Calculations on W self-diffusion along the Σ19 (116)[1-10] symmetric tilt grain boundary in bcc W with RPBE (remark: the same calculation in r2SCAN missed its lab check; may depend on the cell's width) yield an activation energy for W self-interstitial migration along [33-1] of 2.81 eV.